Calculations on Ni2Y2O5 (No. 84) with TM (remark: doubtful) yield a harmonic average of the effective mass of holes over crystal directions of 8.884 mₑ.

Calculations on a neutral silicon monovacancy (site 1 of 5) in GeSi4 (No. 119) (calculated in a cell of 50 atoms) with r2SCAN (remark: doubtful: a label or description may not fit the structure that was computed) yield a calculated widest DOS gap near the Fermi level E_F of 0.405 eV and a calculated ε(lowest unoccupied) − ε(highest occupied) of 0.000 eV. Measurements on Si0.8Ge0.2 (alloy, amorphous) find an optical gap of 1.62 eV (film, hydrogenated (a-Si1-xGex:H), glow discharge).

Calculations on Co3Fe4(0001) (No. 166) (film 11.3 angstroms in thickness) with BEEF-vdW yield an E_vac − E_F of 4.21 eV.

Calculations on the neutral gallium self-interstitial in GaIn5P3As3 (No. 6) (calculated in a cell of 24 atoms) with r2SCAN yield a maximum host-atom displacement Δr_max of 0.121 Å.

Calculations on Mo6Nb2Ti(001) (No. 2) (film 15.1 angstroms in thickness) with LDA yield a near-Fermi-level density of states (DOS, window half-width ≈ 0.2 eV) of 0.817 states/eV per atom.

Calculations on Rh5HfY4(110) (No. 123) (film 4.7 angstroms in thickness) with r2SCAN yield a surface energy γ of 1.31 J m-2.

Calculations on neutral antisite bromine on the palladium sublattice in PdK5O2Br (No. 123) (calculated in a cell of 36 atoms) with r²SCAN+rVV10 yield a calculated widest DOS gap near the Fermi level E_F of 0.544 eV and a calculated ε(lowest unoccupied) − ε(highest occupied) of 0.000 eV.

With HSE06, we obtain for BeGeN2(110) (No. 122) (film 8.9 angstroms in thickness) a surface energy γ of 2.28 J m-2.

Calculations on cobalt substituting for rhodium (next to 3 Ir and 9 Rh) in Rh4Ir (No. 166) (1 of 28 replaced) with PET-OMat-S (machine-learned potential) yield a substitution energy E_sub of 0.22 eV.

Calculations on Al substituting for Cd in CdHg2SeTe2 (I-4m2) (1 in 5) with r2SCAN yield a length of lattice vector a of 4.550 Å, a cell length c of 19.26 Å, a doped-site bond distance d_avg, averaged over the 4 nearest neighbours of 2.652 Å and a relative change in volume per atom of -0.535 %.

With HSE06, we obtain for a neutral iridium monovacancy (site 1 of 2) in Ir3B2 (No. 43) (calculated in a cell of 30 atoms) a near-Fermi-level density of states (DOS, window half-width ≈ 0.4 eV) of 0.360 states/eV per atom.

Calculations on Sn4RuP4 (P1) with PBEsol yield an atomic volume of 21.7 Å^3/atom.

Calculations on Cd2Cs2OSe2(010) (No. 12) (film 10.8 angstroms in thickness) with HISS+SOC yield an ionization energy of 5.20 eV.

Calculations on neutral antisite magnesium on the scandium sublattice in Sc6Mg2N (No. 225) (calculated in a cell of 36 atoms) with PBEsol yield a near-Fermi-level density of states (DOS, window half-width ≈ 0.4 eV) of 1.090 states/eV per atom.

With PBEsol, we obtain for tin substituting for antimony in Cu2LiSbSe4 (No. 121) (1 of 4 replaced) a substitution energy E_sub of -0.77 eV.

With r²SCAN+SOC, we obtain for CdRb2SbH(010) (No. 11) (film 7.1 angstroms in thickness) an ionization energy of 2.87 eV.

Calculations on neutral antisite iridium on the lanthanum sublattice in Ir4FeLa2Ge3 (No. 115) (calculated in a cell of 30 atoms) with PBEsol+DMFT (remark: not the ground state) yield a maximum PM-phase persistent d-shell moment of 2.527 μ_B and a max. instantaneous d moment of 2.760 μ_B.

Calculations on RhRu5(10-10) (No. 155) (film 5.4 angstroms in thickness) with HISS yield a calculated energy band gap of 0.00 eV.

With PBEsol, we obtain for Rh3ZrY2(10-10) (No. 164) (film 12.2 angstroms in thickness) a near-Fermi-level density of states (DOS, window half-width ≈ 0.2 eV) of 0.605 states/eV per atom.

With HSE06, we obtain for gold substituting for cadmium in InCdAgSe3 (No. 8) (1 of 6 replaced) (remark: doubtful) a substitution energy E_sub of 2.27 eV.

Calculations on CoNiSi (Pnma) with HISS yield a near-Fermi-level density of states (DOS, window half-width ≈ 0.4 eV) of 0.431 states/eV per atom.

With LDA, we obtain for lead substituting for zinc in tetragonal V2ZnO4 (1 of 4 replaced) (remark: not the ground state) a near-Fermi-level density of states (DOS, window half-width ≈ 0.4 eV) of 0.686 states/eV per atom, a degree of spin polarisation around E_F of 51.89 %, a net spin magnetic moment per cell of 13.47 μ_B and a maximum site-projected spin moment of 1.758 μ_B.

Calculations on Al3Pd4Hf (No. 166) with PET-OMAD-S (machine-learned potential) yield a formation enthalpy of -0.84 eV atom⁻¹.

With r2SCAN, we obtain for HgCsBrI2 (No. 11) an atomic volume of 46.8 Å^3/atom.